Computed values

SrWO$_{4}$ (C2/c), cobalt on the tungsten site, substituted fraction x = 1/4 / PBEsol+SOC / total spin magnetic moment of the cell 1.005 μ_B / maximum local spin moment 0.489 μ_B / maximum absolute m$_{orb}$ over all atomic sites 0.011 μ_B
Ag$_{2}$Al$_{2}$STe$_{3}$ (C2), arsenic on the sulfur site, substituted fraction x = 1/4 / MS0 / total spin magnetic moment of the cell 0.999 μ_B / maximum local spin moment 0.189 μ_B
MgSc$_{2}$SnN$_{4}$ (Pmm2), neutral nitrogen vacancy (next to 2 Mg, 2 Sc and 1 Sn), 32 atoms/cell / HSE06 (remark: doubtful) / total spin magnetic moment of the cell 0.500 μ_B / maximum local spin moment 0.027 μ_B
PdAu$_{3}$ (P6$_{3}$/mmc), cobalt on the palladium site, substituted fraction x = 1/6 / r2SCAN / total spin magnetic moment of the cell 2.127 μ_B / maximum local spin moment 2.090 μ_B